{"formula": "amorphous InGaZnO4 cooled from the melt at 3 K/ps", "case": "Zn atom (bonded to 5 O at 1.97 to 2.12 Å), pristine structure from quench run 1", "xc": "HSE06 on r2SCAN geometries", "remark": "such values missed their lab check; a learned potential made the glass", "⁶⁷Zn NQCC (C_Q) [MHz]": 18.7}